Calculated properties

In2GaAs2Sb(100) slab in Imm2, orthorhombic, 8.6 Å film
functional: DFT-r2SCAN
mean distance to the nearest neighbour: 2.548 Å
distance between the film's outermost nuclei: 7.240 Å
shortest distance between two atoms: 2.422 Å

Ni3Sn-type Ti3In(0001) slab, 4.7 Å film
functional: DFT-PBEsol
mean distance to the nearest neighbour: 2.703 Å
distance between the film's outermost nuclei: 2.949 Å
shortest distance between two atoms: 2.629 Å